Simulation summary

PBEsol+DMFT run on orthorhombic FeMnSr3O7 (#65) finished: calculated band gap = 0.0 eV
PBEsol run on Si2GeSn (Pmm2), +4.5% biaxial strain in the (001) plane, other dimensions held finished: calculated band gap = 0.0 eV
RS-DDH run on rhombohedral NbTaAg2O6 (#146) finished: calculated band gap = 3.5 eV
HSE06 run on TiGa7 (Fm-3m), -1% biaxial strain in the (001) plane finished: calculated band gap = 0.0 eV
HSE06 run on tetragonal Cu4HfSc5 (#123) finished: calculated band gap = 0.0 eV
GW (G0W0 from r2SCAN) run on cubic SrTiO3 (Pm-3m) finished: calculated band gap = 3.5 eV; vs experiment: band gap = 3.26 eV (perovskite)
HSE06 run on monoclinic Bi2Ag3 (#12), on the lattice of Ag3In2 finished: calculated band gap = 0.0 eV
DD-r2SCANH run on hexagonal PdCaO3 (#194) finished: calculated band gap = 3.3 eV